Calculated properties

Calculations on Zr₂MnRh [P4/mmm, #123] with r2SCAN meta-GGA yield a shear modulus of 43.3 GPa, a modulus of elasticity in tension of 116 GPa, a Poisson ratio of 0.33, a crystal density of 7.88 g cm⁻³, a bulk modulus of elasticity of 116 GPa and an elastic anisotropy (universal index) of 0.45.
Calculations on Nb2NiRh [I4/mmm] with r2SCAN meta-GGA yield a plasma energy of 6.35 eV, a root mean square (RMS) electron velocity on the Fermi surface of 5.30 ×10⁵ m/s, a resistivity–mean free path product (ρλ) of 7.09 ×10⁻¹⁶ Ω m², a lowest Drude plasma frequency of 6.21 eV, a highest plasma frequency ωp in any direction of 6.62 eV and a resistivity–mean free path product along the best axis of 6.32 ×10⁻¹⁶ Ω m².